First-principles data

According to HSE06 ΔSCF on r2SCAN+rVV10 geometries, a surface In atom (bonded to 4 O, and to Cl of the adsorbate; 1.3 Å below the adsorbate-free surface's top heavy atom) beside intact adsorbed TiCl4 on amorphous InGaZnO4 bearing 6.9 OH groups per square nanometer (coverage 0.86 per nm²) (remark: its lab check passed, but had no case like this; one small patch, and a learned potential made the glass; the surface is metastable, as it has a lower form; its calibration, in a metal, may not carry over; a bond of the surface opens) has a core-level In 3d5/2 binding energy (from the vacuum level of the adsorbate-free surface, calibrated to one measured line) of 449.82 eV.

According to r2SCAN on r2SCAN+rVV10 geometries, one CO2 molecule in hydrogenated amorphous silicon carbide (a-SiC:H, 42 at.% H, Si40C44H60 cell) (remark: not checked against measurements; the glass is a bond-switching model; for the intact gas, which may also react with the glass; in some cells the barrier is only a lower bound for its path) has a barrier to permeation (highest point of the easiest path through the glass, relative to the free gas, median over 5 cells) of 2.09 eV and a barrier to diffusion (highest point of the easiest path through the glass, relative to the lowest site, median over 5 cells) of 1.67 eV.

According to r2SCAN on HSE06 geometries, Na on Ga's site in wurtzite GaN [P63mc] (charge 0, spin 1, about Cs symmetry, nucleus: Ga with 4 N at 1.89 to 1.98 Å, 4.8 Å from the atom with the most spin, mean of 3 alike) has a quadrupole coupling eQVzz/h of ⁶⁹Ga of -17.7 MHz and a net spin on the atom (in its Voronoi cell) of 0.000 electrons.

At the optB88-vdW//r2SCAN+rVV10 level, the reaction Mo(NMe2)4 → Mo(NMe2)3* + NMe2* (Mo(NMe2)4 = tetrakis(dimethylamido)molybdenum) at a full inhibitor layer of aniline (bound by aniline → C6H6N* + ½ H2; 2.6 per nm²) on clean (110) surface of molybdenum (1.54 nm² cell) (remark: not checked against measurements; a structure isn't fully relaxed; from a constrained structure, not a true saddle) shows a transition-state energy (relative to the separated reactants) of 3.32 eV, an activation barrier (from the adsorbed state) of 4.22 eV and a shift of the transition-state energy by the inhibitor (inhibited less uninhibited surface, each at its best site) of 7.15 eV.

According to r2SCAN ΔSCF on r2SCAN+rVV10 geometries, a surface Ti atom (bonded to H and 7 Si, and to C and Al of the adsorbate; 0.1 Å above the adsorbate-free surface's top heavy atom) beside intact adsorbed AlMe2(OiPr) on pristine C54 TiSi2(001) (coverage 0.64 per nm²) (remark: its lab check passed, but had no case like this; the thin slab distorts; the surface is metastable, as it has a lower form; a bond of the surface opens) has a core-level Ti 2p3/2 binding-energy shift (relative to the substrate's own line) of 0.55 eV, an initial-state part of the Ti 2p3/2 shift (relative to the substrate's own line) of 0.87 eV and a final-state (screening) part of the Ti 2p3/2 shift (relative to the substrate's own line) of -0.32 eV.

According to transition-state theory on rev-vdW-DF2//r2SCAN+rVV10, bis(cyclopentadienyl)ruthenium adsorbed on a full inhibitor layer of acetic acid (bound by AcOH → C2H3O2* + ½ H2; 6.7 per nm²), less one molecule per cell, on bare Cu(111) (1.48 nm² cell, gas at 10 Pa) (remark: not checked against measurements; with estimated vibrations) has a log10 of the equilibrium fractional coverage by the intact molecule, ignoring reactions (250 °C) of -8.4.

According to r2SCAN+rVV10, perovskite LaErO3 (stress-free, space group Pnma) (remark: not checked against measurements) has an effective coordination number of Er of 6, a largest displacement of Er from its ideal site of 0.00 Å and a largest displacement of O from its ideal site of 0.79 Å.

According to r2SCAN+rVV10, one Ta adatom on unpassivated Si(100) with buckled Si–Si dimers in a p(2×2) arrangement (remark: this method missed its lab check on barriers) has a hopping diffusion barrier in the easiest direction of 2.136 eV.

At the scalar-relativistic MP2 level, an isolated pair of neutral N and Lu atoms (lowest electronic state found, head-on collision, by centre-of-mass energy) (remark: not checked against measurements) shows a distance of closest approach (at 100 eV) of 0.841 Å, a distance of closest approach (at 300 eV) of 0.652 Å, a distance of closest approach (at 1000 eV) of 0.453 Å and a distance of closest approach (at 3000 eV) of 0.3047 Å.

According to r²SCAN, a Zn atom (bonded to 5 O; 3.91 Å from the defect) at interstitial H (charge +1; as a hydroxyl; nearest metals In at 2.7 Å, Ga at 2.7 Å, In at 2.7 Å, In at 2.8 Å and In at 2.9 Å) in non-crystalline In–Ga–Zn oxide with [In]:[Ga]:[Zn] = 4:1:1 (remark: not checked against measurements; a learned potential made the glass; without the cell's charged background, about 0.2 eV higher per unit of positive charge; with the core hole its sign may differ) has an initial-state Zn 1s binding-energy shift (relative to its element's mean in the defect-free film) of 0.15 eV and an initial-state Zn 1s binding-energy shift (relative to the same atom without the defect) of 0.08 eV.

At the RPBE//rev-vdW-DF2 level, Cu(CH3C(O)CHC(CH2)O)(acac) adsorbed on Al-terminated θ-CuAl2(001) (acac: acetylacetonate) (remark: the same calculation in rev-vdW-DF2 missed its lab check; the surface itself rearranges; a bond is so stretched that an adsorbate may be little more than its pieces) shows a formation energy (against Cu(s), CH4(g), H2O(g) and H2(g)) of 10.86 eV.

At the r2SCAN+rVV10 level, single Rh atom on suspended single-layer GaS with one V_S in the top face (at the transition state for passing through) shows a height above the sheet's mid-plane of -1.58 Å, a Bader charge of Rh of -0.10 e, a Hirshfeld moment of Rh of 0.51 μB, a net spin moment of 1 μB, a shortest Rh-Ga distance of 2.27 Å and a shortest Rh-S distance of 2.29 Å.

According to r²SCAN, an O atom (bonded to 3 Ga; 2.89 Å from the defect) at an O vacancy holding one H (charge -1; as H on metal; the missing O was bonded to 1 In and 2 Ga; nearest metals Ga at 1.9 Å, In at 2.0 Å, Ga at 2.4 Å, Ga at 3.4 Å and Ga at 3.6 Å) in amorphous In-Ga-O with In:Ga = 1:5 (remark: not checked against measurements; a learned potential made the glass; metals trap two of the electrons, and in HSE06 such forms are almost never as stable as charge +1; without the cell's charged background, about 0.2 eV higher per unit of positive charge; with the core hole its sign may differ) has an initial-state O 1s binding-energy shift (relative to its element's mean in the defect-free film) of -0.03 eV and an initial-state O 1s binding-energy shift (relative to the same atom without the defect) of 0.21 eV.

At the r2SCAN+rVV10 level, the reaction SiHCl(g) → SiHCl* (addition to dangling bonds; one Si atom bonds to the bare site) at a bare Si atom at a step's edge on otherwise H-covered 4H-SiC(000-1) with bilayer steps (a neighbouring Si bears H, 2.62 nm² cell) (remark: not checked against measurements) shows a reaction energy (from the separated reactants to the product) of -2.38 eV.

According to PBE0-D3(BJ)//ωB97X-D3(BJ), Ge(SiCl3)Cl2⁻ formation by electron attachment to gas-phase Ge(SiCl3)Cl3 with loss of a neutral chlorine atom (remark: not checked against measurements) has a thermochemical threshold energy at 0 K of 0.18 eV.

At the optB88-vdW//PBE0-D3(BJ) level, the gas-phase reaction Al(N(CH3)2)(C2H5)2 → AlH(C2H5)2 + CH3NCH2 (remark: not checked against measurements) shows a reaction enthalpy at 298 K of 176.1 kJ/mol.

According to transition-state theory on ωB97M-V//r2SCAN+rVV10, the reaction [C2H3O2]* + Hf(OiPr)4 → OiPr* + [C2H3O2]Hf(OiPr)3 (Hf(OiPr)4 = tetraisopropoxohafnium) at a full inhibitor layer of acetic acid (bound by AcOH + NH2* → C2H3O2* + NH3; 4.3 per nm²) on amorphous Si3N4 with 4.3 NH2 and 4.3 NH per nm² (1.16 nm² cell, gas at 10 Pa) (remark: not checked against measurements; crowded by its periodic images; its edge-sharing tetrahedra may be unusually reactive; one patch of a glass that a learned potential made; the slab has a lower form; with estimated vibrations) has a log10 of the rate constant of the reaction from the adsorbed state in s⁻¹ (250 °C) of -8.9.

At the r2SCAN with spin–orbit coupling + Boltzmann transport with a constant mean free path level, tetragonal Nb4N3 (r2SCAN structure) (remark: not checked against measurements) shows a transverse orbital magnetoresistance Δρ/ρ (averaged over three axes, with field times mean free path at 100 T nm) of 0.75 %, a transverse orbital magnetoresistance Δρ/ρ (averaged over three axes, with field times mean free path at 1000 T nm) of 25 %, a longitudinal orbital magnetoresistance Δρ/ρ (averaged over three axes, with field times mean free path at 100 T nm) of 0.19 % and a longitudinal orbital magnetoresistance Δρ/ρ (averaged over three axes, with field times mean free path at 1000 T nm) of 4.9 %.

At the r2SCAN molecular dynamics level, the oxygen recoil atom in hafnium oxide HfO2 (monoclinic baddeleyite structure, axes a < b < c, β = 99°, bonded to 3 Hf, 192-atom cell at 0 K, kicked about 3° off the line of one of its bonds, towards that neighbour, 3° from pointing at a bonded neighbour, 68° from the c axis, on a line that passes 0.1 Å from the Hf atom 2.0 Å ahead) (remark: this method missed its lab check in oxides; the pseudopotentials are a few % off in the closest collision) shows a threshold displacement energy (for any lasting damage) of 34.2 eV and a threshold displacement energy (for a Frenkel pair, not necessarily of the struck atom) of 34.2 eV.

At the ωB97X-D3(BJ) level, gaseous AuMe2 (name: dimethylgold) shows a Hirshfeld charge on the Au atom of 0.24 e, a Hirshfeld charge on each methyl ligand of -0.12 e, a Hirshfeld spin population on the Au atom of 0.36 and a Hirshfeld spin population on each methyl ligand of 0.32.

According to HSE06, O on P's site in zinc-blende GaP [F-43m] (charge 0, spin 1/2, about C3v symmetry, nucleus: Ga with 1 O at 2.00 Å and 3 P at 2.36 to 2.40 Å, 3.74 Å from the atom with the most spin, mean of 3 alike) has a net spin on the atom (in its Voronoi cell) of 0.031 electrons, a net s spin on the atom (in its PAW sphere) of 0.003 electrons and a net p spin on the atom (in its PAW sphere) of 0.014 electrons.

At the ωB97M-V//ωB97X-D3(BJ) level, the gas-phase dissociative ionization e⁻ + TaCl4(SMe) → TaCl4⁺ + SMe + 2 e⁻ (remark: not checked against measurements) shows a thermochemical threshold energy at 0 K of 9.86 eV.

At the r2SCAN+rVV10 with spin–orbit coupling level, nickel interstitial embedded in the layer of an unsupported 2H-WSe2 monolayer (remark: the same atoms are lower as another defect; such values missed their lab check) shows a transition level above valence band (0/-1) of 1.52 eV, a transition level below conduction band (0/-1) of -0.11 eV and a transition level relative to the vacuum level (0/-1) of -3.57 eV.

According to PBEsol, perovskite BaTiO3 with 5 Zr for Ti in 8 formula units (one quasi-random cell, stress-free, space group Pm, pseudocubic axes a ≤ b ≤ c, single domain at 0 K and fixed strain) (remark: the same calculation in r2SCAN+rVV10 missed its lab check; functionals give different space groups; the cell is polar, so this may be a frozen ferroelectric's response) has a mean static permittivity of 85.3, a static permittivity along a of 110, a static permittivity along b of 72.4 and a static permittivity along c of 74.0.

According to r2SCAN+rVV10, the reaction Mo(MeCp)(CO)2(NO) → Mo(MeCp)(CO)(NO)* + CO* (Mo(MeCp)(CO)2(NO) = dicarbonyl(methylcyclopentadienyl)(nitrosyl)molybdenum) on bare Co(0001) (0.84 nm² cell) (remark: this method missed its lab check on barriers; a higher saddle may lie on the way) has an activation barrier (from the adsorbed state) of 0.40 eV and a transition-state energy (relative to the separated reactants) of -2.85 eV.

According to HSE06, a near-interface carbon interstitial in SiO2/4H-SiC(11-20) (0.9 Å into the amorphous SiO2 from interface 1, bonded to 1 C + 2 Si at charge +2, bonded to 1 C + 2 Si at charge -2, Fermi level at the VBM of 4H-SiC, against graphite) (remark: one site in one model; not checked against measurements) has a formation energy (charge +1) of 3.30 eV.

At the B2GP-PLYP-D3(BJ)//ωB97X-D3(BJ) level, the gas-phase dissociative electron attachment e⁻ + Mn(allyl)2 → Mn(allyl)⁻ + allyl (remark: not checked against measurements; a ground state's spin is unsure; spin-contaminated) shows a thermochemical threshold energy at 0 K of 1.40 eV.

At the rev-vdW-DF2//r2SCAN+rVV10 level, the reaction Al* + F* + HBr(g) → AlBr* + HF(g) at the added Al atom (originally bonded to 5 F) on α-AlF3(01-12) with one extra AlF3 formula unit (1.92 nm² cell) (remark: not checked against measurements) shows a reaction energy of the ligand's uptake of 0.36 eV.

According to HSE06, the calcium nickel boride CaNi12B6 [No. 166] (r2SCAN structure) has a ballistic conductance per area (across the (0001) plane) of 0.517 ×10¹⁵ S/m², a ballistic conductance per area (across the (10-10) plane) of 0.480 ×10¹⁵ S/m², a ballistic conductance per area (across the (11-20) plane) of 0.468 ×10¹⁵ S/m² and a ballistic conductance per area (across the (10-11) plane) of 0.493 ×10¹⁵ S/m².

According to LDA, tetragonal (P42/nmc) HfO2 with Zr on 50% of the cation sites, with the dopants filling adjacent cation planes in turn, normal to the polar phase's b axis (stress-free, Hf16Zr16O64 cell) (remark: the same calculation in r2SCAN+rVV10 missed its lab check) has an energy relative to the polar Pca21 phase of 39.6 meV per formula unit.

According to HSE06, an O dangling bond (backed by one Si) with added H near the interface of SiO2 on Si0.75Ge0.25(110) strained to Si (5.8 Å into the amorphous SiO2 from interface 1) (remark: one site in one model; shallow levels aren't counted; a lower structure may be missing) has a stable charge across the gap of Si0.75Ge0.25 of 0.00 e.

At the CCSD(T)//ωB97X-D3(BJ) level, the gas-phase dipolar dissociation e⁻ + PbCl → Pb⁺ + Cl⁻ + e⁻ (remark: not checked against measurements) shows a thermochemical threshold energy at 0 K of 6.69 eV.